Computed values

| Crystal | Symmetry | Case | lab value | Theory | Result |
|---|---|---|---|---|---|
| ordered AlAs<sub>0.4</sub>Sb<sub>0.6</sub> | I-4m2 | - | - | r²SCANh | calculated E<sub>g</sub> (direct) 1.576 eV |
| ordered Mg<sub>0.4</sub>Zn<sub>0.6</sub>O | I-4m2 | external pressure of 1.5 GPa | Mg0.4Zn0.6O (alloy, wurtzite, P63mc): optical gap = 4.35 eV (film, 298 K, approximate, excitonic absorption edge, barrier layers, optical transmittance) | MVS | calculated bandgap energy 2.16 eV |